Calculated properties

We ran a search for hops corrected in HSE06 (with a learned potential, which alone relaxed some or all structures) on Ga8As7P [F-43m, cubic] (ion: Ga, by: vacancy, directions: 1) and found that its V_Ga hopping barrier E_mig for the easiest percolating pathway at the HSE06 level is 2.11 eV.